DFT results

## bare TiN(100) versus amorphous Si3N4 with 4.3 NH2 and 4.3 NH per nm², initial uptake of RuO4 after the inhibitor ethanethiol (100 Pa; a full layer wherever it stays), precursor at 10 Pa
transition-state theory on optB88-vdW//r2SCAN+rVV10 (no better than guessing on published processes) results
remark: r2SCAN+rVV10 missed its lab check on sticking probabilities; first steps on ideal surfaces, not a film's selectivity; one patch of a glass that a learned potential made; the slab has a lower form; this approach missed its lab check on selectivity; uptake on TiN(100) is rough
log10(rate on TiN(100) / rate on Si3N4) at 150 °C: 7.9
log10(rate on TiN(100) / rate on Si3N4) at 250 °C: 7.3